Computed values

the SiH3⁺ + OCH2CF3⁻ channel in the electron-impact ion-pair dissociation of gas-phase SiH3(OCH2CF3) was studied in r²SCAN-D4//ωB97X-D3(BJ) (remark: not checked against measurements), where its thermochemical onset at 0 K equals 10.38 eV. dissociative electron attachment to gas-phase Mo(O)H yielding O⁻ and MoH was studied in r²SCAN-D4//ωB97X-D3(BJ) (remark: not checked against measurements), where its thermochemical onset at 0 K equals 4.43 eV. Within PBE0-D3(BJ)//ωB97X-D3(BJ), the gas-phase ion-pair formation e⁻ + MoO2Cl(NEtMe) → MoOCl(NEtMe)⁺ + O⁻ + e⁻ (remark: not checked against measurements) is found to have a thermochemical onset at 0 K of 12.26 eV. dissociative electron attachment to gas-phase Ti(NH2) giving NH2⁻ and Ti was studied in B2GP-PLYP-D3(BJ)//ωB97X-D3(BJ) (remark: not checked against measurements; a ground state's spin is unsure), where its thermochemical onset at 0 K equals 2.58 eV. Within CCSD(T)//ωB97X-D3(BJ), electron-impact ion-pair formation from gas-phase NbFCl2 giving NbFCl⁺ and Cl⁻ (remark: not checked against measurements) is found to have a thermochemical onset at 0 K of 9.01 eV. the gas-phase ion-pair formation e⁻ + PhEt → CH2Ph⁺ + CH3⁻ + e⁻ (parent molecule: ethylbenzene) was studied in PBE0-D3(BJ)//ωB97X-D3(BJ) (remark: not checked against measurements), where its thermochemical onset at 0 K equals 10.54 eV. dissociative electron attachment to gas-phase CHFClI yielding Cl⁻ and CHFI was studied in ωB97M-V//ωB97X-D3(BJ) (remark: not checked against measurements), where its thermochemical onset at 0 K equals -0.13 eV. the gas-phase ion-pair formation e⁻ + AlH(OMe)2 → AlH(OMe)⁺ + OCH3⁻ + e⁻ was studied in PBE0-D3(BJ)//ωB97X-D3(BJ) (remark: not checked against measurements), where its thermochemical onset at 0 K equals 10.20 eV. the gas-phase dissociative electron attachment e⁻ + GaH2(NHtBu) → GaH2 + NHtBu⁻ was studied in r²SCAN-D4//ωB97X-D3(BJ) (remark: not checked against measurements), where its thermochemical onset at 0 K equals 2.89 eV. the ionizing collision of an electron with a free CH2FCHF2 molecule producing CH2FCF2 + H⁺ + 2e (parent molecule: 1,1,2-trifluoroethane) was studied in CCSD(T)//ωB97X-D3(BJ), where its thermochemical onset at 0 K equals 17.93 eV. the gas-phase dissociative ionization e⁻ + SeH(OtBu) → SeH + OtBu⁺ (rearranged) + 2 e⁻ was studied in ωB97M-V//ωB97X-D3(BJ) (remark: not checked against measurements), where its thermochemical onset at 0 K equals 7.98 eV. Within PBE0-D3(BJ)//ωB97X-D3(BJ), dissociative electron attachment to gas-phase ZnCl(NSi2H6) yielding Cl⁻ and Zn(NSi2H6) (remark: not checked against measurements) is found to have a thermochemical onset at 0 K of 0.94 eV. Within CCSD(T)//ωB97X-D3(BJ), the gas-phase dissociative ionization e⁻ + SnMe2(NH2) → SnMe2 + NH2⁺ + 2 e⁻ (remark: not checked against measurements) is found to have a thermochemical onset at 0 K of 13.21 eV. Within PBE0-D3(BJ)//ωB97X-D3(BJ), electron-impact ion-pair formation from gas-phase HfHCl3 giving HfHCl2⁺ and Cl⁻ (remark: not checked against measurements) is found to have a thermochemical onset at 0 K of 9.38 eV. the gas-phase dissociative electron attachment e⁻ + SeMe(NHMe) → Se(NHMe) + CH3⁻ was studied in B2GP-PLYP-D3(BJ)//ωB97X-D3(BJ) (remark: not checked against measurements), where its thermochemical onset at 0 K equals 2.23 eV. e + RhI(CO)3 → I + Rh(CO)3+ + 2e (dissociative ionization, gas phase) was studied in B2GP-PLYP-D3(BJ)//ωB97X-D3(BJ) (remark: not checked against measurements), where its thermochemical onset at 0 K equals 10.37 eV.